{"formula": "low-density a-InGaZnO4 (ρ = 5.53 g/cm³)", "case": "O atom (bonded to 1 In and 2 Ga; 3.63 Å from the defect) at an O vacancy holding two H (charge 0; as two H on metals; the missing O was bonded to 2 In and 2 Zn; nearest metals In at 2.0 Å, Zn at 2.2 Å, In at 2.3 Å, Zn at 2.5 Å and Zn at 3.5 Å)", "xc": "r2SCAN", "remark": "such values missed their lab check; a learned potential made the glass", "quadrupole coupling C_Q of ¹⁷O [MHz]": 3.93, "field-gradient asymmetry η": 0.29}
{"formula": "amorphous HfO2 with 6.7 OH/nm²", "case": "reaction O-H* + InMe3 → O-InMe2* + CH4 (InMe3 = trimethylindium), surface cell area 1.19 nm², p = 10 Pa", "xc": "transition-state theory on ωB97M-V//r²SCAN+rVV10", "remark": "r2SCAN+rVV10 missed its lab check on sticking probabilities; one patch of a glass that a learned potential made", "Arrhenius activation energy of the reaction from the adsorbed state (250 °C) [eV]": 0.56, "log10 of the rate constant of the reaction from the adsorbed state in s⁻¹ (250 °C)": 7.1, "log10 of the reverse rate constant in s⁻¹ (250 °C)": -0.7, "log10 of the reaction probability per collision (250 °C)": -0.3}